hafnon (hafnium silicate), phosphorus–vacancy complex (P_Si–v_O), charge 0, spin 1/2, about Cs symmetry, nucleus: P with 3 O at 1.61 to 1.64 Å, part of the defect, 3.06 Å from the atom with the most spin | r2SCAN on HSE06 geometries (remark: this charge is never the stable one; the isotropic part lacks core polarization) | A_iso(³¹P): 1139 MHz | ³¹P anisotropic hyperfine coupling constant b (A∥ = a + 2b): 38.5 MHz
zinc-blende gallium phosphide, chromium replacing gallium, charge -2, spin 5/2, about Td symmetry, nucleus: P with 4 Ga at 2.35 to 2.37 Å, 5.97 Å from the atom with the most spin, mean of 12 alike | PBEsol on HSE06 geometries (remark: the isotropic part lacks core polarization; in a test radical the isotropic part was over 25% off the all-electron value) | A_iso(³¹P): 15.2 MHz | ³¹P anisotropic hyperfine coupling constant b (A∥ = a + 2b): 0.82 MHz
zinc-blende indium phosphide (F4̄3m, No. 216), sulfur–vacancy complex (S_P–v_P), charge +1, spin 1/2, about C1 symmetry, nucleus: P with 4 In at 2.55 to 2.57 Å, 2.57 Å from the atom with the most spin | HSE (remark: this charge is never the stable one; the isotropic part lacks core polarization) | A_iso(³¹P): 115 MHz | ³¹P anisotropic hyperfine coupling constant b (A∥ = a + 2b): 17.8 MHz